First-principles data

We ran r2SCAN+D3(BJ) on GeSiO4 (Cc) and found that its minimum optical phonon frequency ω_min at the Γ point (imaginary modes negative) is 40.62 cm-1, its average high-frequency dielectric constant is 2.389 and its directionally averaged long-wavelength refractive index is 1.546.
When Sb4Se4TeS (P2/m) (-0.5% biaxial strain in the (001) plane) is calculated with MACE-MPA-0+D3(BJ) (machine-learned potential), the minimum optical phonon frequency ω_min at the Γ point (imaginary modes negative) is 44.15 cm-1.
We ran PBEsol on trigonal GaSrAs (P3m1, trigonal) and found that its minimum optical phonon frequency ω_min at the Γ point (imaginary modes negative) is 120.4 cm-1.
We ran PBEsol on YRhH6 (R-3m) and found that its minimum optical phonon frequency ω_min at the Γ point (imaginary modes negative) is 75.84 cm-1.
When monoclinic ordered Ta₀.₅Nb₀.₅PtS₃Se (Cm, monoclinic) (-4.5% biaxial strain in the (001) plane, other dimensions held) is calculated with rVV10, the minimum optical phonon frequency ω_min at the Γ point (imaginary modes negative) is 70.78 cm-1.
We ran r²SCAN on CaCuGe (P4/nmm) and found that its minimum optical phonon frequency ω_min at the Γ point (imaginary modes negative) is 75.46 cm-1.
When tetragonal PbZnAg₂Te₄ (I4̄, tetragonal) is calculated with SevenNet-l3i5 (machine-learned potential), the minimum optical phonon frequency ω_min at the Γ point (imaginary modes negative) is 19.74 cm-1.
We ran rev-vdW-DF2 on TiPdGe (P-62m) (+3.6% biaxial strain in the (0001) plane) and found that its minimum optical phonon frequency ω_min at the Γ point (imaginary modes negative) is 56.00 cm-1.
We ran PET-OMat-S (machine-learned potential) on trigonal Cd₂BeSe₃ (P3m1, trigonal) and found that its minimum optical phonon frequency ω_min at the Γ point (imaginary modes negative) is 24.66 cm-1.
When SrGa2Si2 (P-3m1) is calculated with PET-OMat-S (machine-learned potential), the minimum optical phonon frequency ω_min at the Γ point (imaginary modes negative) is 52.21 cm-1.
When orthorhombic Cs₂GeP₂ (Ibam, orthorhombic) (-3.6% biaxial strain in the (100) plane) is calculated with r²SCAN, the minimum optical phonon frequency ω_min at the Γ point (imaginary modes negative) is 41.76 cm-1.
When hexagonal sodium yttrium oxide (NaYO₂) (P6₃/mmc, hexagonal) is calculated with LDA, the minimum optical phonon frequency ω_min at the Γ point (imaginary modes negative) is 40.61 cm-1, the average high-frequency dielectric constant is 3.633, the directionally averaged long-wavelength refractive index is 1.906 and the refractive index difference n_e − n_o is -0.236.
We ran PBEsol on SnPtO4 (I41md) and found that its minimum optical phonon frequency ω_min at the Γ point (imaginary modes negative) is -51.59 cm-1.
When rhombohedral AsAt₃ (R3̄, rhombohedral) is calculated with rVV10, the minimum optical phonon frequency ω_min at the Γ point (imaginary modes negative) is 31.63 cm-1.
When monoclinic palladium diselenide (PdSe₂) (P2₁/c, monoclinic) is calculated with vdW-DF3-opt2, the minimum optical phonon frequency ω_min at the Γ point (imaginary modes negative) is 63.88 cm-1.
We ran MACE-MPA-0 (machine-learned potential) on tetragonal Al₂Ni₄TiSc (P4/mmm, tetragonal) and found that its minimum optical phonon frequency ω_min at the Γ point (imaginary modes negative) is 87.58 cm-1.